Crystal; Space group; System; Method; Remark; Result
AlFe2Ti; P4/mmm, tetragonal; neutral oxygen interstitial (O_i), 32-atom cell; r2SCAN; -; maximum atomic displacement in the host lattice 0.358 Å
Au8Sn; I4/mmm; (100) surface, 8.8 Å film; PET-OMAD-S (machine-learned potential); -; E_surf 1.06 J m-2
CdHgSeTe; R3m, rhombohedral; (11-20) surface plane, 4.5 Å film; LDA; -; E_vac − E_CBM 3.94 eV
Ni2PtTi2; P4/mbm, tetragonal; (100) surface plane, 13.4 Å film; HSE06; -; DOS within ~0.2 eV of EF 0.376 states/eV per atom
CN2Nb3; Immm, orthorhombic; (001) surface plane, 18.8 Å film; PET-OMat-S (machine-learned potential); -; E_surf 1.62 J m-2
ordered Zr0.5Ti0.5S2; -; isolated sheet; r2SCAN; -; "unit-cell parameter a 3.564 Å; cell length b 6.175 Å; distance between the outermost atomic planes 2.878 Å"
AuPd2Y2; P4/mbm, tetragonal; (100) surface plane, 14.8 Å film; PBEsol; -; DOS within ~0.2 eV of EF 0.612 states/eV per atom
Zr2V3Cr; R-3m; Na substituting for Zr, 1 in 8; HSE12s; -; DOS within ~0.4 eV of EF 0.884 states/eV per atom
Al13Ba7; P-3m1, trigonal; lanthanum dopant on a barium site (La_Ba) (site 2 of 4), 1 in 14; HSE06; -; substitutional energy -0.76 eV
Al2Co2Ti; I4mm, tetragonal; -; PBEsol; -; formation enthalpy -0.51 eV atom⁻¹
Hf2NbO8Sc; I-4, tetragonal; neutral vacancy on the hafnium sublattice (V_Hf) (4-fold site), 24-atom cell, from the pure elements; r2SCAN; -; formation enthalpy 16.88 eV
Bi3Sb5O14; P1; -; TPSS; -; effective mass of electrons 1.17 m₀
Mo2Rh12SnGe; I4/mmm; -; optB86b-vdW; doubtful: it includes the strain energy of another functional's geometry; formation enthalpy -0.28 eV atom⁻¹
Cd3S3TeZn; R3m, rhombohedral; (11-20) surface plane, 4.1 Å film; HSE06; doubtful: it includes the strain energy of another functional's geometry; E_surf 0.68 J m-2
InNTi2 MAX phase; -; bromine dopant on a nitrogen site (Br_N), 1 in 8; r2SCAN; -; DOS within ~0.4 eV of EF 0.575 states/eV per atom
Pd3Ta2; I4/mmm, tetragonal; -; SevenNet-l3i5 (machine-learned potential); -; "Hill-averaged shear modulus GH 38.11 GPa; Young's modulus E in the Hill approximation 106.8 GPa; elastic tensor component C11 238.5 GPa; elastic tensor component C12 139.0 GPa; elastic tensor component C13 154.9 GPa; elastic tensor component C33 250.2 GPa"